First-principles data

| formula | symmetry | case | theory | remark | result |
|---|---|---|---|---|---|
| orthorhombic MnCuIn2S4 | Fmm2, orthorhombic | - | OFR2 | - | net magnetic moment 0.53 μB/atom |
| tetragonal Co3ZrV2 | P4/mmm, tetragonal | - | LDA | - | volume 12.4 Å³/atom |
| tetragonal ZnPb4S5 | I4, tetragonal | - | PBEsol | - | mean electron effective mass 0.24 m_e |
| PbCu2O2 | I41/amd | - | r2SCAN | doubtful | hole mass (harmonic mean over directions) 1.006 m_e |
| TaRu2In | Fm-3m | - | PBEsol+DMFT | - | largest lasting moment of a d shell in the paramagnet 0.053 μB; largest instantaneous moment of a d shell 1.461 μB; mass enhancement of the quasiparticles 1.149 |
| tetragonal Hg4S2SeTe | I-42m, tetragonal | - | Stillinger-Weber (force field) | - | elastic constant C44 23.90 GPa; Poisson's ratio (Hill average) 0.344; longitudinal speed of sound in a polycrystal 3.209 km/s; transverse speed of sound in a polycrystal 1.564 km/s; elastic Debye temperature 172.6 K |
| orthorhombic Zn2SnCuO4 | Imm2, orthorhombic | at 2 GPa | r2SCAN+D3(BJ) | - | volume 14.3 Å³/atom |
| tetragonal Ir2PuSi2 | P4/nmm, tetragonal | - | PBEsol+SOC | not the ground state | density of states within about 0.2 eV of the Fermi level 1.554 states/eV per atom; largest spin moment on one atom 4.396 μB; largest orbital moment on one atom, in size 2.856 μB |